DFT results

SnBa₂O₂S₂ (#139) was studied in r2SCAN+rVV10, where its net magnetic moment equals 0.0 μB/atom.
ZrKS₂ (#166) was studied in DFT-r2SCAN, where its net magnetic moment equals 0.0 μB/atom.
Li₂Ba₃ZrP₄O₁₆ (#143) was studied in DFT-r2SCAN, where its net magnetic moment equals 0.0 μB/atom.
Within rev-vdW-DF2, HfSe₅ (#63) is found to have a net magnetic moment of 0.0 μB/atom.
AuAgAs₂Te₂ (#14) was studied in r2SCAN+rVV10, where its net magnetic moment equals 0.0 μB/atom.
Within r2SCAN+D4, Au₂Li₄Te₃ (#164) is found to have a net magnetic moment of 0.0 μB/atom.
Within DFT-r2SCAN, SnGeO₄ (#14) is found to have a net magnetic moment of 0.0 μB/atom.
YZn2Ga (Cmcm) was studied in DFT-r2SCAN, where its net magnetic moment equals 0.0 μB/atom.
Within r2SCAN+rVV10, CdBeSi2N4 (Pmn21) is found to have a net magnetic moment of 0.0 μB/atom.
ScPtAs (F-43m) was studied in DFT-r2SCAN, where its net magnetic moment equals 0.0 μB/atom.
Within r2SCAN+rVV10, (OF3)(PF6) (P63) is found to have a net magnetic moment of 0.0 μB/atom.
HfAlLaSrO₆ (#146) was studied in DFT-r2SCAN, where its net magnetic moment equals 0.0 μB/atom.